We ran HSE on SnAl2Se (space group I-42d) (at 4 GPa) and found that its cell volume per atom is 25.1 A^3/atom.
We ran r²SCAN on GaYCl6 (space group Fm-3m) and found that its cell volume per atom is 31.0 A^3/atom.
When Ru8Si (space group I4/mmm) is calculated with HSE, the cell volume per atom is 13.2 A^3/atom.
When SnZrS2Se2 (space group C2/m) is calculated with r2SCAN+rVV10, the cell volume per atom is 24.9 A^3/atom.